HfSeTe, two-dimensional (2D) nanosheet, strained +3% along both in-plane axes by DFT-r2SCAN → strain energy 17.54 meV per atom, average in-plane stress (tensile positive) 2.115 N/m
In2Ge2O7 (space group Fd-3m), -1.2% uniaxial strain along [111] by MACE-MPA-0 (machine-learned potential) → strain energy 0.797 meV per atom, tension-positive uniaxial stress -2.027 GPa
In2Ga2SeTe3 (space group Fmm2, #42), +4.5% strain applied along the [010] axis by SevenNet-l3i5 (machine-learned potential) → strain energy 4.748 meV per atom, tension-positive uniaxial stress 1.048 GPa
Nb5S8, sheet, +0.8% biaxial strain in its plane by PET-OMAD-S (machine-learned potential) → strain energy 1.465 meV per atom, average in-plane stress (tensile positive) 2.022 N/m